HSE06 predicts that mercury substituting for zinc in La₄Pt₃Zn (Pmm2) (sublattice concentration 1/4) has a DOS within ~0.4 eV of EF of 0.639 states/eV per atom.

optB88-vdW gives a neutral Te vacancy in Pt2Se3Te (P2/m) (24-atom cell) a DOS within ~0.4 eV of EF of 0.353 states/eV per atom.